Simulation summary

m-hafnia, W–S defect pair (W_Hf–S_O), charge +1, spin 1/2, on the O site with 4 Hf at a mean 2.20 Å, about C1 symmetry, nucleus: Hf with 7 O at 2.03 to 2.25 Å, 3.27 Å from the atom with the most spin, mean of 2 alike by DFT-HSE06 (remark: hardly checked against measurements for such a metal; the isotropic part lacks core polarization) => ¹⁷⁷Hf principal hyperfine coupling constant (smallest in magnitude) 8.21 MHz, intermediate-magnitude principal value of the ¹⁷⁷Hf hyperfine tensor 8.67 MHz, ¹⁷⁷Hf principal hyperfine coupling constant (largest in magnitude) 10.6 MHz